tetragonal MgRu2Sc3 [P4/mmm] | PBEsol + Boltzmann transport (remark: the same calculation in r2SCAN missed its lab check) | λ_a at 295 K, electron mean free path from (ρλ)_a/ρ_ph,a: 9.54 nm | electron mean free path in the c direction at 295 K, as the ρλ product over the electron-phonon resistivity: 10.1 nm | current-weighted electron mean free path along the a axis at 295 K: 10.7 nm | electron mean free path along [001], weighted by contribution to the current, at 295 K: 11.0 nm
DEA reaction of an isolated Bi(OH) molecule yielding Bi⁻ and neutral OH | B2GP-PLYP-D3(BJ)//ωB97X-D3(BJ) (remark: not checked against measurements) | thermochemical threshold E_th(0 K): 1.71 eV
monoclinic Al7N8Sc [Cm], nitrogen-site oxygen, ordered alloy, Wyckoff position 2a, neighbors: 3 Al + 1 Sc, mean distance 1.92 Å | DD-RSH-CAM | nearest-neighbour O–Al distance, charge state +1: 1.92 Å | displacement of O from the lattice site in charge state +1: 0.05 Å | nearest-neighbour O–Al distance, charge state 0: 1.83 Å | displacement of O from the lattice site in charge state 0: 0.22 Å | nearest-neighbour O–Al distance, charge state -1: 1.74 Å | displacement of O from the lattice site in charge state -1: 0.96 Å
single Cu adatom at an A-type step on Cu(111) with 50% Ru in the edge row, at every other site | transition-state theory on PBEsol (remark: the same calculation in r2SCAN+rVV10 missed its lab check on barriers; the added element's arrangement is assumed) | terrace hopping rate per path at 25 °C: 5e+10 s⁻¹
an isolated pair of neutral Kr and W atoms, lowest electronic state found | scalar-relativistic r2SCAN | highest occupied orbital eigenvalue ε_H at 0.8 Å: -4.54 eV | highest occupied orbital eigenvalue ε_H at 0.9 Å: -4.53 eV | highest occupied orbital eigenvalue ε_H at 1 Å: -4.48 eV | highest occupied orbital eigenvalue ε_H at 1.1 Å: -4.38 eV | highest occupied orbital eigenvalue ε_H at 1.2 Å: -4.24 eV | highest occupied orbital eigenvalue ε_H at 1.3 Å: -3.48 eV
amorphous SiO2 with 4.1 OH/nm², band of the bend of CH bonded to two C and Hf (the 5th highest in wavenumber of 6 such; 2 modes per cell) at the reacting site after the step O-H* + O-Hf(C5H5)(NMe2)2* → (O)2Hf(C5H5)(NMe2)* + HNMe2 (earlier: HfCp(NMe2)3 binds at O-H and loses NMe2 as HNMe2), A_cell = 1.5 nm² | r2SCAN+rVV10 (remark: such values missed their lab check in r2SCAN+rVV10; one small patch, and a learned potential made the glass; the product may have lower forms) | position of the band's lowest-lying mode in the harmonic approximation: 912 1/cm | maximum harmonic wavenumber among the band's modes: 941 1/cm
Mo(cyclo-CCHCHCHCHCH)* → Mo* + cyclo-CCHCHCHCHCH* on Mo(111) | harmonic transition-state theory on r2SCAN+rVV10//rev-vdW-DF2 (remark: the same calculation in rev-vdW-DF2 missed its lab check on barriers; no saddle was found on the path) | log10 k_fwd (s⁻¹) at 200 °C: 2.4 | log10 k_fwd (s⁻¹) at 300 °C: 4.5 | log10 k_fwd (s⁻¹) at 400 °C: 6.1 | base-10 logarithm of the per-site reverse rate constant in s⁻¹ at 300 °C and unit coverages: 9.7
interstitial H near the interface of Si3N4 on the polar faces of Al0.25Ga0.75N, 1.7 Å into the amorphous Si3N4 from interface 1, the metal face, (0001), of Al0.25Ga0.75N against Si3N4, bonded to 1 N at charge +1, bonded to 1 Ga at charge -1 | r2SCAN (remark: one site in one model; one charge is only metastable; the defect moves or rebonds away from this site; the H stays a proton, with its electrons on the stack's own atoms; the same calculation in HSE06 missed its lab check) | Fermi level position above the Al0.25Ga0.75N VBM where the stable charge state changes between +1 and 0: 2.91 eV
HfO2 (Pca2₁) doped with Ti at 12.5% of the cation sublattice, stress-free, one SQS (Hf28Ti4O64), homogeneous switching, polar layers become spacers and spacers become polar | LDA (remark: the same calculation in r2SCAN+rVV10 missed its lab check; real films switch at far lower fields) | E_c (intrinsic, max. path slope, forward): 14.9 MV/cm | ideal coercive field from the steepest point of the switching energy profile, backward: 14.5 MV/cm
amorphous mixed oxide of indium, gallium and zinc in the atomic proportions 2:2:1, Zn atom (bonded to 4 O; 2.60 Å from the defect) at interstitial H (charge +1; as a hydroxyl; nearest metals Ga at 2.4 Å, In at 2.5 Å, Ga at 2.5 Å, Zn at 2.6 Å and Ga at 2.9 Å) | r2SCAN (remark: such values missed their lab check; a learned potential made the glass) | ⁶⁷Zn quadrupole coupling constant (C_Q): 14.8 MHz | EFG asymmetry parameter η: 0.58
a-HfO2 on monolayer WSe2, O atom (bonded to 2 Hf at 1.98 to 2.00 Å with an angle of 103°; 0.0 Å from the defect's centre; 1.6 Å into the amorphous HfO2 from the interface) at an O dangling bond (backed by two Hf) (charge -1; 1.6 Å into the amorphous HfO2 from the interface) in a stack | HSE06 ΔSCF on HSE06+D3(BJ) geometries (remark: atoms' shifts narrowly missed their lab check; one small model of the interface) | O 1s binding energy shift with respect to the same atom without the defect: -2.84 eV
amorphous indium-gallium oxide (1:2 In:Ga), O atom (bonded to 2 Ga at 1.80 to 1.82 Å), melt-quench model no. 2, without defects | r2SCAN with semicore states (remark: such values missed their lab check; a learned potential made the glass) | ¹⁷O quadrupolar coupling constant C_Q: -5.36 MHz
gas-phase abstraction reaction of Al(CH3)3 with OH to give Al(CH2)(CH3)2 and H2O | PBE0-D3(BJ)//ωB97X-D3(BJ) | ΔH_r(T = 298 K): -78.9 kJ/mol
4H-silicon carbide, complex formed by a vacancy on the silicon sublattice and a hydrogen interstitial defect, 4H polytype, charge 0, spin 3/2, on the hexagonal site of Si, about C3v symmetry, nucleus: Si with 4 C at 1.84 to 1.89 Å, 1.84 Å from the atom with the most spin, mean of 6 alike | r2SCAN on HSE06 geometries (remark: a state with opposed spins is lower; not HSE06's ground state; the isotropic part lacks core polarization) | ²⁹Si Fermi contact term: 10.9 MHz | anisotropic HF interaction constant b for ²⁹Si (defined by A∥ = a + 2b): 0.15 MHz
Ru substituting for Pd in amorphous Pd80Si20, mean of the per-site values | RPBE on r2SCAN geometries (remark: the same calculation in r2SCAN missed its lab check; a learned potential made the glass; the electronic state varies in some hops; other atoms move most in some hops; some hops don't start from their lowest state; some hops differ from the host atom's; only 2 sites gave a value; sites were chosen for an easy hop of the host's atom) | relative activation energy for vacancy hopping vs Pd (barrier difference less binding): 0.07 eV
amorphous mixed oxide of indium, gallium and zinc in the atomic proportions 1:3:2, Zn atom (bonded to 4 O; to 5 O without the defect; 3.04 Å from the defect) at interstitial H (charge +1; as a hydroxyl; nearest metals Zn at 2.4 Å, Zn at 2.5 Å, In at 2.6 Å, Zn at 2.7 Å and Zn at 3.0 Å) | LAK on r2SCAN geometries (remark: such values missed their lab check; a learned potential made the glass) | ⁶⁷Zn quadrupole coupling constant (C_Q): -29.1 MHz
Ga2O3 in the amorphous phase, metal with a share of the trapped electrons at interstitial H (charge -1; with two electrons trapped on metals) | HSE06 ΔSCF on r2SCAN geometries (remark: not checked against measurements; a learned potential made the glass; without the cell's charged background, about 0.2 eV higher per unit of positive charge; most sites include a lasting rearrangement of the glass; most sites are probably less stable than at charge +1) | mean shift in Ga 2p core-electron binding energy (ΔCEBE) across 29 sites where the atom is gallium, measured from that element's average in the defect-free film: -0.60 eV | Ga 2p CLS (min. of 29 Ga sites, site BE minus average Ga BE in the defect-free film): -1.34 eV | ΔBE(Ga 2p) relative to the Ga mean in the defect-free film (max of 29 Ga sites): 0.09 eV | site-averaged Ga 2p CLS in 3-fold oxygen coordination (20 sites, site BE minus mean Ga BE in the defect-free film): -0.62 eV | site-averaged Ga 2p CLS in 4-fold oxygen coordination (8 sites, site BE minus mean Ga BE in the defect-free film): -0.63 eV
CH2CHCHCH adsorbed on Ru(10-15) | rev-vdW-DF2 | Bader net charge Q_ads: -0.77 e | ΔΦ upon adsorption (1 adsorbate per 1.35 nm²): -0.37 eV | highest harmonic vibrational frequency of the adsorbate: 3045 1/cm
amorphous Al2O3 with 7.2 OH/nm², reaction O-H* + RuO4 → O-RuO3(OH)*, 10 Pa gas pressure, 1.11 nm² cell | transition-state theory on rev-vdW-DF2//r2SCAN+rVV10 (remark: this method missed its lab check on sticking probabilities; includes a surface proton's move; one patch of a glass that a learned potential made; other bonds change too; the slab has a lower form; with estimated vibrations) | log k (base 10, k in s⁻¹) for the surface reaction from the adsorbed state at 250 °C: 1.1
gas-phase dissociation SbEtCl2⁺ → SbCl2⁺ + C2H5 | ωB97M-V//ωB97X-D3(BJ) (remark: not checked against measurements) | 0 K dissociation energy: 1.67 eV
cyclo[CCCH2CH2CCCH2CH2]* + O* → cyclo[CCCH2CH2CCCH2CH]* + OH* on Ir(211) | RPBE//rev-vdW-DF2 | E_a relative to separately adsorbed reactants: 1.76 eV
the gas-phase dissociation WSCl3 → WCl3 + S | CCSD(T)//ωB97X-D3(BJ) (remark: not checked against measurements; some of this molecule's thresholds have a large triples correction) | BDE at 0 K: 4.95 eV
bare Si0.5Ge0.5(100) in the p(2×2) buckled-dimer reconstruction, reaction GeCl4 → GeCl3* + Cl*, 10 Pa gas pressure, 1.22 nm² cell | transition-state theory on rev-vdW-DF2//r2SCAN+rVV10 (remark: this method missed its lab check on sticking probabilities; a lower path may exist; one random arrangement of the alloy) | Arrhenius activation energy of the reaction from the adsorbed state at 250 °C: 0.17 eV | log k (base 10, k in s⁻¹) for the surface reaction from the adsorbed state at 250 °C: 10.6 | log10 of the backward rate constant (s⁻¹) at 250 °C: -12.7 | log10 γ (γ = reaction probability per collision) at 250 °C: -1.9
InGaZnO4 [P2/m], Ga on Zn's site next to N on O's site, with its cations ordered, in its lowest form at each charge | r2SCAN (remark: the supercell may bias an open shell's anisotropy; not checked against measurements) | P_min (q = +1, E_F at VBM), lowest principal value of the elastic dipole tensor P_ij (P > 0 for expansion): -0.5 eV | middle of the three eigenvalues of the elastic dipole P, charge state q = +1, Fermi level pinned at the VBM, P > 0 for expansion: 0.2 eV | P_1 in the +1 charge state for E_F = E_v (elastic dipole principal values ordered P_1 ≥ P_2 ≥ P_3, positive for dilatation of the crystal): 6.4 eV